formula	space group	theory	remark	magnetization M [μB/atom]	experiment
orthorhombic manganese chromate	Cmcm	PBE+U	-	0.00	Mn0.5Cr0.5O2 (alloy, orthorhombically distorted rutile, CaCl2 type, Pnnm): saturation moment per atom = 0.107 μB
ThMoPd6	P63/mmc	r2SCAN	-	0.32	-
tetragonal B$_{2}$CS	I$\bar{4}$2d	r2SCAN	-	0.00	-
LiBeNbO3	P3m1	r2SCAN	-	0.00	-
orthorhombic BaSrPdO$_{3}$	Imm2	r2SCAN	-	0.00	-
K2Sr(OH)2Se·6H2O	P4mm	r2SCAN+rVV10	-	0.00	-
rhombohedral thorium nitride fluoride	R$\bar{3}$m	r2SCAN	-	0.00	-
rhombohedral KLi$_{2}$DyI$_{6}$	R3	r2SCAN+rVV10	4f moments left out	0.00	-
orthorhombic potassium arsenite	Pbcm	PBE	-	0.00	-
rhombohedral ordered Mg$_{0.4}$Cd$_{0.6}$S	R3m	r2SCAN	-	0.00	-
ReGeAs	P21/m	r2SCAN	-	0.00	-
Na4ScO2F3	R-3m	r2SCAN	-	0.00	-